First-principles data

According to r2SCAN, Si3As3N [P63/m] has a conduction-band effective mass of 0.30 m_e.
At the PBEsol+U level, HfZrO4 [I-4m2] shows a conduction-band effective mass of 0.62 m_e.